Within PET-OMAD-S (machine-learned potential), tetragonal ScBiO2Te in I4mm, no. 107 (-3% biaxial strain in the (110) plane, other dimensions held) is found to have a lowest optical phonon frequency at Γ (imaginary shown as negative) of 83.48 1/cm. Within PET-OMAD-S (machine-learned potential), trigonal Ag9Au5 in P3m1, no. 156 is found to have a lowest optical phonon frequency at Γ (imaginary shown as negative) of 14.71 1/cm. rutile stannic oxide in P4_2/mnm, no. 136 (-1% biaxial strain in the (001) plane) was studied in SevenNet-l3i5 (machine-learned potential), where its lowest optical phonon frequency at Γ (imaginary shown as negative) equals 101.7 1/cm. KBiTi2O6 in I-42m was studied in GGA-PBEsol, where its lowest optical phonon frequency at Γ (imaginary shown as negative) equals -143.6 1/cm, its direction-averaged optical dielectric constant equals 8.051, its n_∞ (orientational average) equals 2.837 and its Δn (n_e − n_o) equals 0.035. Within GGA-PBEsol, MgGeN2 in I-42d is found to have a lowest optical phonon frequency at Γ (imaginary shown as negative) of 249.4 1/cm, a direction-averaged optical dielectric constant of 5.098, a n_∞ (orientational average) of 2.258 and a Δn (n_e − n_o) of 0.091. Within SevenNet-l3i5 (machine-learned potential), titanium mononitride (+2.4% biaxial strain in the (001) plane) is found to have a lowest optical phonon frequency at Γ (imaginary shown as negative) of 416.9 1/cm. trigonal Ge2V2Te5 in P-3m1, no. 164 was studied in rVV10, where its lowest optical phonon frequency at Γ (imaginary shown as negative) equals -44.04 1/cm. hcp nickel was studied in GGA-PBEsol, where its lowest optical phonon frequency at Γ (imaginary shown as negative) equals 140.8 1/cm. Within SevenNet-0 (machine-learned potential), Mn2FePd9 in P4/mmm is found to have a lowest optical phonon frequency at Γ (imaginary shown as negative) of -37.75 1/cm. Within PET-OMat-S (machine-learned potential), WSi in P-6m2 is found to have a lowest optical phonon frequency at Γ (imaginary shown as negative) of 319.6 1/cm. Within GFN1-xTB (tight binding), trigonal GeBi4Te7 in P-3m1, no. 164 (at 4 GPa) is found to have a lowest optical phonon frequency at Γ (imaginary shown as negative) of -145.2 1/cm. Within MACE-MPA-0+D3(BJ) (machine-learned potential), tetragonal BaTi2SnO6 in P4/mmm, no. 123 is found to have a lowest optical phonon frequency at Γ (imaginary shown as negative) of -171.1 1/cm. Within GGA-PBE, orthorhombic In2GaSb3 in Imm2, no. 44 is found to have a lowest optical phonon frequency at Γ (imaginary shown as negative) of 42.56 1/cm. Within PET-OMat-S (machine-learned potential), tetragonal LaNi2SnGe in I4mm, no. 107 is found to have a lowest optical phonon frequency at Γ (imaginary shown as negative) of -25.45 1/cm. Within GGA-PBE, Ga2AlAs3 in P3m1 (-2.4% biaxial strain in the (10-10) plane, other dimensions held) is found to have a lowest optical phonon frequency at Γ (imaginary shown as negative) of 51.51 1/cm. Within PET-OMAD-S (machine-learned potential), trigonal TaWN in P3m1, no. 156 is found to have a lowest optical phonon frequency at Γ (imaginary shown as negative) of 82.64 1/cm.